Compound  Symmetry  experiment  Method  Shear modulus [GPa]  Young's modulus [GPa]
beta-TaON  P21/c  -  r²SCAN+rVV10  144  372
orthorhombic strontium plumbate  Pnma  -  r2SCAN  57  148
scandium oxysulfide  P6_3/mmc  -  r²SCAN+rVV10  77  198
MgSbO3  R3  -  r2SCAN  65  166
Ge2Te3  P-31m  -  r²SCAN+U+rVV10  14  36
Mg2In3CrS8  R-3m  -  r2SCAN  30  79
GdCo3ZnB  P6/mmm  -  r2SCAN  57  150
KBaBP2O8  Cc  -  r2SCAN  29  77
Mg2Pb2AsP3  C2  -  r²SCAN+rVV10  23  61
KBa2Nb3O9  P-3m1  -  r2SCAN  110  276
Fe2Al13  P-1  -  r2SCAN  57  144
Ca4LaTe5  I4/mmm  -  PBEsol  26  65
Cu7Ge3  C2/m  -  r2SCAN  36  99
Pd5Au3  Cmmm  -  r2SCAN  42  117
Sr3Sc4O9  R32  -  r2SCAN  64  166
Ca2InTaO6  R3  -  r2SCAN  72  188
Ti2MoGe2  P4/mbm  -  r2SCAN  90  230
o'-phosphorus pentoxide  Pnma  P2O5 (amorphous): shear modulus 12.1 GPa, Young's modulus 31.4 GPa  r²SCAN+rVV10  44  101
AgSnF6  P-1  -  PBEsol  13  29
Y3ScS6  Pnnm  -  r2SCAN  44  113
LaHo2S4  Cmcm  -  r2SCAN  40  104
NiSnF4  P-1  -  r²SCAN+U  32  74
SrPt6As2  Pa-3  -  r2SCAN  42  117
MnCo3Ge2  P-3m1  -  r2SCAN  87  227